Calculated properties

Si:V (Fd-3m, 3.12 at.% substitutional, N_V = 1.5×10²¹ cm⁻³) (periodically doped with neutral impurities, r2SCAN cell parameters from before doping) was studied in DFT (r2SCAN) (remark: not checked against measurements), where its calculated band gap change due to dopant-induced lattice strain alone equals 0.018 eV.
GaAs (F-43m) with 6.25% of the Ga atoms replaced by Pb (1.4×10²¹ cm⁻³) (periodically doped with neutral impurities, r2SCAN cell parameters from before doping) was studied in DFT (r2SCAN) (remark: not checked against measurements), where its calculated band gap change due to dopant-induced lattice strain alone equals -0.235 eV.